compound	space group	functional	result
LiCrBr4	P2/m	r2SCAN+U+rVV10	electron mass (along b) 0.94 m_e
CaCo3V4O12	P1, no. 1	r2SCAN+U	electron mass (at 11° from c) 5.5 m_e; electron mass (at 23° from the normal to the ac plane) 7.8 m_e; electron mass (at 28° from a) 9.6 m_e
rhodium orthovanadate	I41md, no. 109	r²SCAN	electron mass (in the ab plane) 1.7 m_e; electron mass (along c) 1.9 m_e
K3SbCl7	Cm, no. 8	r2SCAN+rVV10	electron mass (along b) 10 m_e; electron mass (at 6° from a) 15 m_e; electron mass (at 6° from the normal to the ab plane) 20 m_e
K2HfSeS2	Cmcm, no. 63	r2SCAN+rVV10	electron mass (along c) 0.27 m_e; electron mass (along a) 1.6 m_e; electron mass (along b) 5.2 m_e
TlRe3Se4Cl2	P-1, no. 2	r2SCAN+rVV10	electron mass (at 6° from a) 0.57 m_e; electron mass (at 7° from the normal to the ac plane) 2.6 m_e; electron mass (normal to the ab plane) 15 m_e
InS2BrO8	C2/m, no. 12	r²SCAN	electron mass (along [101]) 0.39 m_e; electron mass (along b) 1.0 m_e
Na4BaBi2	R-3m, no. 166	r2SCAN+rVV10	electron mass (in the ab plane) 0.090 m_e; electron mass (along c) 0.076 m_e
Mn2Fe3Nb(PO4)6	R3	r2SCAN+U	electron mass (in the ab plane) 43 m_e; electron mass (along c) 22 m_e
Na2U2O5F2	I4/mmm, no. 139	r2SCAN+U	electron mass (in the ab plane) 6.1 m_e
Rb3Tl3HgF8	R-3m, no. 166	r²SCAN	electron mass (in the ab plane) 0.94 m_e; electron mass (along c) 0.62 m_e
Na4Sc3TcO8	R-3m, no. 166	r²SCAN	electron mass (in the ab plane) 6.2 m_e; electron mass (along c) 5.6 m_e